First-principles data

InTi4N3 (P6_3/mmc, #194) was studied in r²SCAN, from the Fermi surface, where its ⟨ω_p⟩ equals 1.43 eV. Ca2Ti3O8 (C2/m, #12) was studied in HSE06, on the structure from r²SCAN, of the electrons alone, at long wavelengths, where its HSE06 refractive index equals 2.017 and its birefringence at the HSE06 level equals 0.275. Within DFT-PBEsol, SrPd2Zn2 (I4/mmm, #139) (compare: mixture) is found to have a V_PBEsol of 19.43 Å³ per atom and an E_form at the PBEsol level of -0.501 eV/atom. Within DFT-HSE06, Ca2SeS (R-3m) is found to have a ΔE_f of -2.26 eV/atom. LiYAu2P2 (P-3m1) was studied in DFT-r2SCAN, where its ΔE_f equals -0.82 eV/atom. Within DFT-r2SCAN, SmBiV2O8 (I-4m2, #119) is found to have an atomic volume of 14.2 Å³ per atom. Within r²SCAN+rVV10, Br2O (I4_1/amd, #141) is found to have a principal component of the electric field gradient at the bromine nucleus of 131.22 10²¹ V/m², a η_Q(Br) of 0.06, a ⁷⁹Br NQR frequency of 490.0 MHz and a quadrupole coupling constant (QCC) of bromine-79 of 979.4 MHz. Within r²SCAN+rVV10, CsTaTe3 (C222_1, #20) is found to have an atomic volume of 35.5 Å³ per atom.